Computed values

Sb$_2$(TeO$_6$)(SO$_4$)$_2$ (R$\bar{3}$)
functional: r2SCAN meta-GGA
volume: 12 Å³ per atom

ZnBeTe$_2$ (I$\bar{4}$2d)
functional: HSE06 hybrid DFT
formation energy: -0.5 eV per atom